{"formula": "Pt₅Au", "sg": "P4/mmm, no. 123", "xc": "MS1", "V/N [Å³ per atom]": 15.1}
{"formula": "InAl₃P₂Sb₂", "sg": "Cm, no. 8", "case": "(001) in-plane biaxial strain of +2%, no out-of-plane cell relaxation", "xc": "DFT-HSE06", "calculated minimum vertical band gap [eV]": 1.630, "ΔE vs. the undeformed cell [meV atom⁻¹]": 9.633, "average in-plane normal stress (+ tensile, − compressive) [GPa]": 2.873}
{"formula": "half-Heusler TiRhSb", "sg": "F-43m", "xc": "vdW-DF", "bulk elastic modulus [GPa]": 127}
{"formula": "K6OSI2", "sg": "Fm-3m", "xc": "PBEsol+D3(BJ)", "formation energy per atom [eV/atom]": -1.62}